Calculated properties

1. CoIrMoW (space group Pmmm): r²SCAN mean density of states in a window of roughly ±0.2 eV centred on EF 0.504 states/eV per atom, Fermi velocity averaged over the Fermi surface 6.291 10⁵ m/s
2. tungsten diphosphide (WP₂) (space group Cmc2₁), -1% biaxial strain in the (100) plane: PBEsol mean density of states in a window of roughly ±0.2 eV centred on EF 0.184 states/eV per atom, strain energy 4.056 meV atom⁻¹, ⟨σ∥⟩ (tension positive) -4.552 GPa